DFT results

[DFT (PBEsol)] tin silicide SnSi₂ [No. 8], +1.2% uniaxial strain parallel to [100]: energy relative to the unstrained cell = 1.144 meV/atom, uniaxial stress, positive in tension = 1.250 GPa
[SevenNet-l3i5 (machine-learned potential)] CsAuBr2Cl [Cm], at 1 GPa (remark: doubtful): volume = 33 Å³/atom
[PET-OMat-S (machine-learned potential)] HfZrFe2Al2 [P-62m]: volume = 16 Å³/atom
[BLYP] strontium bismuth oxide SrBi₂O₆ [No. 162], uniaxial [0001] strain of +3%, laterally clamped (remark: without LO-TO splitting): highest zone-center phonon frequency = 488 cm-1
[PET-OMAD-S (machine-learned potential)] Ru-Ir compound Ru₄Ir₃ [No. 156], P = 3 GPa: volume = 13 Å³/atom
[MACE-MPA-0 (machine-learned potential)] VWO5 [Pmn21]: lowest optical phonon at the zone centre (negative if imaginary) = 34.74 cm⁻¹
[DFT (PBEsol)] Mg₃Cd₃S₅Se [No. 156]: calculated smallest direct gap = 1.542 eV
[DFT (PBEsol)] W₂VSiGe₅ [No. 8]: lattice constant a = 12.29 Å, lattice constant b = 4.618 Å, lattice constant c = 4.670 Å, density = 10.36 g/cm³, mean distance to the nearest neighbour = 2.615 Å, β of the conventional cell = 101.6 °
[DFT (PBE)] CdHgSe2 [P3m1], +0.75% uniaxial strain along [1-100] (remark: without LO-TO splitting): highest zone-center phonon frequency = 168 cm-1
[DFT (PBEsol)] cobalt nickel silicide Co₂NiSi₆ [No. 164], (0001) plane strained biaxially by -0.5%: density of states within about 0.2 eV of the Fermi level = 0.215 states/eV per atom, energy relative to the unstrained cell = 0.754 meV/atom, mean in-plane stress, positive in tension = -2.034 GPa
[SevenNet-0 (machine-learned potential)] molybdenum iron boride MoFeB [No. 69], (001) plane strained biaxially by +2%: energy relative to the unstrained cell = 7.599 meV/atom, mean in-plane stress, positive in tension = 5.382 GPa
[DFT (PBE)] magnesium cadmium tin oxide MgCdSn₂O₆ [No. 146], P = 8 GPa: lowest optical phonon at the zone centre (negative if imaginary) = 119.2 cm⁻¹, mean electronic relative permittivity = 4.293, long-wavelength refractive index (mean over directions) = 2.072
[revPBE] tungsten mononitride [No. 186] (remark: doubtful: the average over energy may be far from the value at the Fermi level itself, and can even change the other way): density of states within about 0.4 eV of the Fermi level = 0.381 states/eV per atom
[PBE+U] NiMgSiO₄ [No. 62]: lattice constant a = 10.20 Å, lattice constant b = 6.018 Å, lattice constant c = 4.794 Å
[DFT (PBEsol)] ScInGaAlO6 [R3], +3% biaxial strain in the (0001) plane, other dimensions held (remark: doubtful): energy relative to the unstrained cell = 27.25 meV/atom
[PBE+D3(BJ)] tin platinum sulfide SnPtS₄ [No. 10], (001) plane strained biaxially by -2.25%: calculated smallest direct gap = 0.961 eV